DFT results

Within r2SCAN-D4//ωB97X-D3(BJ), gas-phase PF3⁺ formation via e⁻ + Pt(CO)2(PF3) → Pt(CO)2 + PF3⁺ + 2e⁻ (remark: not checked against measurements) is found to have a reaction threshold energy from thermochemistry at 0 K of 12.23 eV.

Within B2GP-PLYP-D3(BJ)//ωB97X-D3(BJ), the gas-phase ion-pair formation e⁻ + CoF(NH2) → CoF⁺ + NH2⁻ + e⁻ (remark: not checked against measurements) is found to have a reaction threshold energy from thermochemistry at 0 K of 11.50 eV.

Within r2SCAN-D4//ωB97X-D3(BJ), the reaction InBr2I(g) + e⁻ → InBrI(g) + Br⁻(g) (remark: not checked against measurements) is found to have a reaction threshold energy from thermochemistry at 0 K of -0.23 eV.

the reaction BF2Br(g) + e⁻ → BFBr⁺(g) + F(g) + 2e⁻ was studied in ωB97M-V//ωB97X-D3(BJ) (remark: not checked against measurements), where its reaction threshold energy from thermochemistry at 0 K equals 14.81 eV.

Within ωB97M-V//ωB97X-D3(BJ), the reaction GeF2(g) + e⁻ → GeF(g) + F⁻(g) (remark: not checked against measurements) is found to have a reaction threshold energy from thermochemistry at 0 K of 2.30 eV.

electron-attachment-induced NH2 loss from gas-phase WCl4(NH2) giving WCl4⁻ was studied in ωB97M-V//ωB97X-D3(BJ) (remark: not checked against measurements), where its reaction threshold energy from thermochemistry at 0 K equals 0.74 eV.

the electron-attachment-induced fragmentation of vapor-phase SiH2(NSi2H6) into SiH(NSi2H6)⁻ and neutral H was studied in B2GP-PLYP-D3(BJ)//ωB97X-D3(BJ) (remark: not checked against measurements), where its reaction threshold energy from thermochemistry at 0 K equals 1.58 eV.

Within B2GP-PLYP-D3(BJ)//ωB97X-D3(BJ), the reaction SiH(OH)3(g) + e⁻ → Si(OH)3⁺(g) + H(g) + 2e⁻ (remark: not checked against measurements) is found to have a reaction threshold energy from thermochemistry at 0 K of 10.72 eV.